Simulation summary

We ran HSE06 hybrid DFT on NbZrW₂C₄ [Imma, orthorhombic] (Imma configuration, 62% heteroatomic pairs) and found that its computed Eg is 0.00 eV.